DD-RSH-CAM predicts that niobium at the aluminum position (Nb_Al) in Al₂SbAs in P4̄m2 (an ordered alloy) has a distance from the Nb atom to its nearest neighbour, As (charge +1) of 2.52 Å, a displacement of the Nb atom from the lattice site (charge +1) of 0.21 Å, a distance from the Nb atom to its nearest neighbour, As (charge 0) of 2.57 Å and a displacement of the Nb atom from the lattice site (charge 0) of 0.13 Å.